At the rev-vdW-DF2 level, the reaction MoO2(acac)2(g) + 1/3 H2O(g) → Mo(s) + 19/3 CO(g) + 11/3 CH4(g) (acac: acetylacetonate) (remark: this method missed its lab check, putting depositions too far uphill) shows a ΔE_rxn (electronic) of 7.15 eV, a reaction free energy at 200 °C with each gas at 1 bar of 0.20 eV, a reaction free energy at 300 °C with each gas at 1 bar of -1.10 eV and a reaction free energy at 400 °C with each gas at 1 bar of -2.39 eV.
At the rev-vdW-DF2 level, the reaction TiCpCl3(g) + 1/2 H2(g) + NH3(g) → TiN(s) + CpH(g) + 3 HCl(g) (remark: this method missed its lab check, putting depositions too far uphill) shows a ΔE_rxn (electronic) of 1.88 eV, a reaction free energy at 200 °C with each gas at 1 bar of 0.72 eV, a reaction free energy at 300 °C with each gas at 1 bar of 0.53 eV and a reaction free energy at 400 °C with each gas at 1 bar of 0.35 eV.
According to optB88-vdW//rev-vdW-DF2, the reaction ZrCpCl3(g) + 11/2 SiHCl3(g) + 5/2 H2(g) → ZrSi2(s) + 7/2 SiCl4(g) + 5/2 C2H4(g) + 11/2 HCl(g) (remark: this method missed its lab check, putting depositions too far uphill) has a ΔE_rxn (electronic) of 5.85 eV, a reaction free energy at 200 °C with each gas at 1 bar of 4.58 eV, a reaction free energy at 300 °C with each gas at 1 bar of 4.27 eV and a reaction free energy at 400 °C with each gas at 1 bar of 3.97 eV.
According to optB88-vdW//rev-vdW-DF2, the reaction 1/3 [CuCl]3(g) + 1/2 H2(g) → Cu(s) + HCl(g) (remark: this method missed its lab check, putting depositions too far uphill) has a ΔE_rxn (electronic) of -0.17 eV, a reaction free energy at 200 °C with each gas at 1 bar of -0.23 eV, a reaction free energy at 300 °C with each gas at 1 bar of -0.25 eV and a reaction free energy at 400 °C with each gas at 1 bar of -0.26 eV.
According to RPBE//rev-vdW-DF2, W(CO)6(g) + 6 CH3OH(g) → W(s) + 12 HCHO(g) (remark: this method missed its lab check, putting depositions too far uphill) has a ΔE_rxn (electronic) of 8.80 eV, a reaction free energy at 200 °C with each gas at 1 bar of 4.49 eV, a reaction free energy at 300 °C with each gas at 1 bar of 3.79 eV and a reaction free energy at 400 °C with each gas at 1 bar of 3.09 eV.
At the rev-vdW-DF2 level, the reaction Co(acac)2(g) + 5/3 (CH3)2NNH2(g) → Co(s) + 5/3 CH3NCH2(g) + 5/3 HCN(g) + 4 CO(g) + 13/3 CH4(g) (acac: acetylacetonate) (remark: this method missed its lab check, putting depositions too far uphill) shows a ΔE_rxn (electronic) of 4.50 eV, a reaction free energy at 200 °C with each gas at 1 bar of -3.02 eV, a reaction free energy at 300 °C with each gas at 1 bar of -4.41 eV and a reaction free energy at 400 °C with each gas at 1 bar of -5.78 eV.
According to RPBE//rev-vdW-DF2, the reaction Ir(acac)3(g) + 3/4 CH3OH(g) → Ir(s) + 3 Hacac(g) + 3/4 CO(g) (Hacac: acetylacetone (enol), acac: acetylacetonate) (remark: this method missed its lab check, putting depositions too far uphill) has a ΔE_rxn (electronic) of -0.80 eV, a reaction free energy at 200 °C with each gas at 1 bar of -2.77 eV, a reaction free energy at 300 °C with each gas at 1 bar of -3.13 eV and a reaction free energy at 400 °C with each gas at 1 bar of -3.49 eV.
At the RPBE//rev-vdW-DF2 level, the reaction NiCp(NO)(g) + 23/2 O3(g) → Ni(s) + 5 CO2(g) + 1/2 N2(g) + 23/2 O2(g) + 5/2 H2O(g) (remark: this method missed its lab check, putting depositions too far uphill) shows a ΔE_rxn (electronic) of -42.87 eV, a reaction free energy at 200 °C with each gas at 1 bar of -47.45 eV, a reaction free energy at 300 °C with each gas at 1 bar of -48.46 eV and a reaction free energy at 400 °C with each gas at 1 bar of -49.43 eV.